Formula; Space group; Method; Result
tetragonal GeMoO4; No. 109; DFT-HSE06; computed least direct gap 1.15 eV
monoclinic AuSbSe3; No. 12; DFT-HSE06; "computed least direct gap 0.77 eV; computed band gap with spin-orbit coupling 0.51 eV; computed least direct gap with spin-orbit coupling 0.78 eV"
orthorhombic Yb2Ga; No. 62; DFT-r2SCAN; "shear modulus 21.7 GPa; Young's modulus 54.6 GPa; Poisson ratio 0.26; density 8.88 g/cm³; hydrostatic bulk modulus 34.7 GPa; universal anisotropy index 0.99"
hexagonal Hf2RhAl3; No. 194; DFT-r2SCAN; energy of formation -0.74 eV/atom
triclinic TlNpH2Br8; No. 2; r2SCAN+rVV10; "hole mass (at 7° from b) 7.6 m_e; hole mass (at 17° from [111]) 43 m_e"
monoclinic CH5NaO6P2; No. 14; r2SCAN+rVV10; "electron density of states mass 0.54 m_e; effective density of conduction states at 300 K 9.9e+18 per cm³; distance to the next conduction band 1.09 eV; hole mass 6.9 m_e; hole density of states mass 11 m_e; effective density of valence states at 300 K 9.3e+20 per cm³"
monoclinic K2Mn3V2O8(OH)2; No. 12; r2SCAN+U; "mean Bader charge (K) 0.86 e; mean Bader charge (Mn) 1.58 e; mean Bader charge (V) 2.25 e; mean Bader charge (O) -1.22 e; mean Bader charge (H) 0.61 e"
orthorhombic Ca2Ga3Si; No. 25; DFT-r2SCAN; volume 22.2 Å³/atom
tetragonal Pt5Ag; No. 123; DFT-r2SCAN; "magnetisation 0.090 T; spin polarisation at Fermi level -8 %"
K3As; P63/mmc; DFT-HSE06; computed band gap 0.74 eV
monoclinic RuAsSe; No. 4; r2SCAN shifted to the HSE06 gap; "refractive index at 589 nm (along b) 4.89; refractive index at 589 nm (at 50° from c) 4.73; refractive index at 589 nm (at 27° from a) 4.97"
monoclinic Sr3Ce2HfAs6; No. 12; r2SCAN+rVV10; "hole mass (along b) 0.79 m_e; hole mass (along a) 0.79 m_e; hole mass (normal to the ab plane) 1.3 m_e"
hexagonal CaPtAl9; No. 194; DFT-r2SCAN; bulk modulus 83 GPa
hexagonal Pd3Au3Ga2; No. 189; DFT-r2SCAN; "reflectance (450 nm) 50 %; reflectance (550 nm) 46 %; reflectance (633 nm) 56 %; reflectance (650 nm) 59 %"
monoclinic Sr2SnSbAs; No. 11; r2SCAN+rVV10; "electron mass (along b) 0.10 m_e; electron mass (at 2° from c) 0.31 m_e; electron mass (at 2° from the normal to the bc plane) 0.84 m_e"
monoclinic Ca3Ga2Sb4; No. 15; r2SCAN+rVV10; "mean Bader charge (Ca) 1.42 e; mean Bader charge (Ga) 0.33 e; mean Bader charge (Sb) -1.24 e"